We ran HSE on Pt-site Pd in free-standing 1T-PtS<sub>2</sub> single layer (remark: a hybrid suits the metal reservoir poorly; not checked against measurements) and found that its formation energy when neutral (from fcc Pd and fcc Pt) is 0.80 eV.
We ran DFT-LDA on Mg/Ta-substituted SrTiO<sub>3</sub> in the perovskite structure (1 Ti-site Mg and 2 Ti-site Ta per 4 f.u.) (lowest arrangement found, stress-free, space group P-1, pseudocubic axes a ≤ b ≤ c, single domain at 0 K and fixed strain) (remark: the same calculation in r2SCAN+rVV10 missed its lab check; functionals disagree over twofold along one direction; omits the quantum motion that keeps real SrTiO3 non-polar) and found that its average static dielectric constant is 116, its zero-frequency relative permittivity along a is 97.3, its b-axis static dielectric constant is 137 and its ε<sub>c</sub>(0) is 113.
When an O atom (bonded to 3 In and 1 Ga; 3.71 Å from the defect) at an O vacancy holding one H (charge -1; as H on metal; the missing O was bonded to 2 In and 2 Ga; nearest metals In at 2.0 Å, In at 2.3 Å, Ga at 2.3 Å, Ga at 2.3 Å and In at 2.9 Å) in In-Ga-Zn oxide (amorphous, 3:2:1 metal atomic ratio) is calculated with LAK on r2SCAN geometries (remark: such values missed their lab check; a learned potential made the glass; it may ionize in a larger cell; metals trap two of the electrons, and in HSE06 such forms are almost never as stable as charge +1), the ¹⁷O C_Q is 3.64 MHz.
We ran rev-vdW-DF2 on Ti(N(CH3)2)Cl2 adsorbed on Al-terminated γ-TiAl(110) and found that its q<sub>Bader</sub>(ads) is -0.82 e, its work function change upon adsorption at one adsorbate per 1.37 nm² is -0.09 eV and its highest harmonic vibrational frequency of the adsorbate is 3007 cm^-1.
We ran RPBE on r2SCAN+rVV10 geometries on one Y atom on a defect-free, freestanding hexagonal SiO<sub>2</sub> bilayer (remark: not checked against measurements; the path didn't fully converge; a trap on the path costs more to leave) and found that its activation energy for penetration of the sheet from the site where it lands is 1.15 eV.
When bcc Mo(211) with one adsorbed Ru atom per cell (146 Å² surface cell) is calculated with r2SCAN + Boltzmann transport (remark: this method missed its lab check), the 1 − p, with p the Fuchs specularity parameter (0 for specular reflection) is 0.567, the Δρ·d per surface, thick-film limit, averaged over current directions is 6.50 μΩ cm nm, the thickness-normalized surface resistivity contribution, Δρ·t per surface, thick film, [1-1-1] current direction is 5.87 μΩ cm nm, the thickness-normalized surface resistivity contribution, Δρ·t per surface, thick film, [01-1] current direction is 7.13 μΩ cm nm, the per-defect diffuse scattering cross section is 26.8 Å² and the excess ρ·t over the clean surface for a normalized defect density of 1 nm⁻² is 3.07 μΩ cm nm.
We ran transition-state theory on r2SCAN+rVV10 (no better than guessing on published processes) on the initial uptake of tricarbonyl(2,3-dimethylbutadiene)ruthenium after the inhibitor acetylacetone (enol) (100 Pa; a full layer wherever it stays) on bare Ru(0001) surface versus an amorphous Si<sub>3</sub>N<sub>4</sub> surface with 4.3 NH<sub>2</sub> per nm² and 4.3 NH per nm² (precursor pressure at the surface 10 Pa) (remark: this method missed its lab check on sticking probabilities; first steps on ideal surfaces, not a film's selectivity; one patch of a glass that a learned potential made; the slab has a lower form; this approach missed its lab check on selectivity; uptake on Ru(0001) may be too high) and found that its base-10 logarithm of the uptake rate on Ru(0001) relative to Si<sub>3</sub>N<sub>4</sub> at 150 °C is -2.0, its base-10 logarithm of the uptake rate on Ru(0001) relative to Si<sub>3</sub>N<sub>4</sub> at 250 °C is -2.1 and its base-10 logarithm of the uptake rate on Ru(0001) relative to Si<sub>3</sub>N<sub>4</sub> at 350 °C is -2.2.
When the Ge<sub>Si</sub>-C<sub>i</sub> complex in Si (charge -1, spin 1/2, about Cs symmetry, nucleus: C with 3 Si at 1.76 to 1.80 Å, part of the defect, 1.76 Å from the atom with the most spin) is calculated with HSE, the spin density integrated over the atom's Voronoi cell is 0.014 electrons, the s-orbital spin population in the atom's PAW sphere is 0.001 electrons and the PAW-sphere p spin population of the atom is 0.005 electrons.
We ran PBEsol + Boltzmann transport with a constant relaxation time on Ga<sub>2</sub>Sr [P6/mmm, #191] (relaxed using the r2SCAN functional) (remark: the same calculation in r2SCAN missed its lab check on Hall coefficients for a constant mean free path; the mean Hall coefficient's sign depends on the scattering that is assumed; so anisotropic that a polycrystal's value can lie far from the mean) and found that its normal Hall coefficient at 295 K (low field along a, negative for n-type conduction) is -4.41 ×10⁻¹⁰ m³/C, its ordinary Hall resistivity per unit field ρ<sub>H</sub>/B at 295 K for weak B along c (negative for electron-like conduction) is 17.0 ×10⁻¹⁰ m³/C and its ordinary R<sub>H</sub> at 295 K (low-field limit, directional average, negative if electron-like) is 2.73 ×10⁻¹⁰ m³/C.
We ran r2SCAN+rVV10 on initially bare anatase TiO2(101), after adsorbing 2.6 HF per nm² (1.16 nm² cell) (remark: from a provisional projection) and found that its average ICOHP of the F-Ti bonds for added F coordinated to 1 Ti is -5.82 eV and its average F–Ti ICOBI of added F atoms coordinated to 1 Ti is 0.85.
We ran HSE on Cl on N's site in GaAl7N8 [Cm] (an ordered alloy, on the 4b site with 3 Al + 1 Ga neighbours at a mean 1.90 Å) and found that its shortest Cl–Al bond length, q = +2 is 2.27 Å, its Cl off-site displacement, q = +2 is 0.07 Å, its shortest Cl–Al bond length, q = +1 is 2.26 Å, its Cl off-site displacement, q = +1 is 0.10 Å, its shortest Cl–Al bond length, q = 0 is 2.25 Å and its Cl off-site displacement, q = 0 is 0.14 Å.
We ran r²SCAN on oxygen vacancy with incorporated nitrogen near the interface between amorphous Al<sub>2</sub>O<sub>3</sub> and the amorphous InGa<sub>3</sub>Zn<sub>2</sub>O<sub>8</sub> beneath it (0.3 Å into the a-InGa<sub>3</sub>Zn<sub>2</sub>O<sub>8</sub> from interface 1) (remark: one site in one model; not checked against measurements) and found that its binding energy E<sub>b</sub> referenced to an isolated N atom, positive for a bound state, with the defect charge unchanged at +1 is 3.29 eV and its binding energy E<sub>b</sub> referenced to an isolated N atom, positive for a bound state, with the defect charge unchanged at 0 is 3.64 eV.
When gaseous RuI2(CO)4 (name: tetracarbonyldiiodoruthenium) is calculated with B2GP-PLYP-D3(BJ)//ωB97X-D3(BJ) (remark: not checked against measurements), the ionization energy without geometry relaxation is 8.46 eV, the adiabatic ionization energy (AIE) including structural rearrangement of the cation is 8.07 eV and the EA (adiabatic, anion made up of loosely associated fragments) is 1.74 eV.
We ran r2SCAN+rVV10 on amorphous SiO2 with one OH group to six Si (remark: the glass is a bond-switching model) and found that its density is 2.20 g/cm^3.
When a vacancy of Se beside a vacancy of Se across the layer in free-standing monolayer 2H-WSe2 is calculated with r2SCAN+rVV10 (remark: not checked against measurements), the E<sub>bind</sub> (neutral defects, positive if bound) is 0.52 eV.
When the gas-phase dissociative electron attachment e⁻ + MoO2(NH2) → MoO2 + NH2⁻ is calculated with CCSD(T)//ωB97X-D3(BJ) (remark: not checked against measurements; some of this molecule's thresholds have a large triples correction), the 0 K thermochemical limit for the reaction is 3.54 eV.
We ran rev-vdW-DF2 on splitting of chemisorbed AlHCl into adsorbed AlH and a chlorine adatom on Al-terminated Al<sub>3</sub>Ta(110) (remark: this method missed its lab check; no saddle was found on the path; the top lies below the separated reactants or products) and found that its proposed-path barrier height above the adsorbed initial state is 0.42 eV.
We ran HSE06 on r2SCAN+rVV10 geometries on cation-anion co-doped bulk GaN in the graphite-like hexagonal phase (sheets held planar, Zn replacing 4.17% of cations and O replacing 4.17% of anions) (zero external stress, random alloy modelled by one Ga<sub>46</sub>Zn<sub>2</sub>N<sub>46</sub>O<sub>2</sub> SQS) (remark: this method missed its lab check) and found that its calculated energy band gap (counting any defect levels) is 2.7 eV.
When the point defect B<sub>i</sub> in β-Si<sub>3</sub>N<sub>4</sub> [P6<sub>3</sub>/m, #176] (+1 charge state, excluding phonon scattering by free carriers, isotropic average) is calculated with PBEsol (partly with r2SCAN force constants) + T-matrix and Boltzmann transport (remark: the same calculation in r2SCAN missed its lab check on dopants that give free carriers; the defect's scattering is probably a little low; this method makes the pure crystal's conductivity far too high; a defect's relative effect may be much too large), the critical defect density n<sub>c</sub> for a 10% loss of lattice thermal conductivity (LTC) at 300 K is 7.6e+18 cm⁻³ and the critical defect density n<sub>c</sub> for a 50% loss of lattice thermal conductivity (LTC) at 300 K is 1.1e+20 cm⁻³.
When a free-standing 3.1 nm thick (111) film of Cu [Fm-3m] (15 atomic layers, with 9 H atoms/nm² adsorbed in an ordered layer on the top face) is calculated with PBEsol on rescaled r2SCAN geometries (remark: this method missed its lab check on elements' work functions), the average work function of the top and bottom surfaces is 4.92 eV.
We ran HISS on an O vacancy near the interface of amorphous Al2O3 on amorphous InGaZn4O7 (0.2 Å into the amorphous Al2O3 from interface 1, at a site bonded to 1 Al + 1 Ga + 2 Zn, Fermi level at the VBM of amorphous InGaZn4O7, against O2 molecules) (remark: one site in one model; a nearby site is lower; a lower state of another sort isn't counted; not converged with the cell's size; a lower structure may be missing; not checked against measurements) and found that its formation energy of the +2 charge state is -1.00 eV.
When SiF<sub>2</sub>I* → SiF<sub>2</sub>* + I* on C49 TiSi<sub>2</sub>(021) (Si-terminated, a < c < b setting) is calculated with harmonic transition-state theory on r2SCAN+rVV10//rev-vdW-DF2 (remark: the same calculation in rev-vdW-DF2 missed its lab check on barriers; the surface itself rearranges; an earlier saddle may be higher), the lg(k<sub>rev</sub>/s⁻¹) at 300 °C, site-normalised, unit coverages is 4.6.
When gaseous WSCl⁻ (triplet, anion of: chlorosulfidotungsten) is calculated with ωB97X-D3(BJ) (remark: a ground state's spin is unsure), the interatomic distance d(W-S) is 2.138 Å, the interatomic distance d(W-Cl) is 2.346 Å and the angle Cl-W-S is 180 °.
When Si<sub>2</sub>H<sub>6</sub> adsorbed on Ru(0001) precovered with 1 ML H in fcc hollows (intact molecule, surface coverage 0.99 nm^-2) is calculated with r2SCAN+rVV10, the minimum nonbonded H(ads)···Ru(surf) distance is 3.38 Å, the largest change in silicon-silicon bond length on adsorption is 0.017 Å and the largest Δd(Si-H) on adsorption is 0.001 Å.